Simulation summary

* TiPd₃Au₂ [No. 65]: DFT-HSE06 calculated band gap 0.0 eV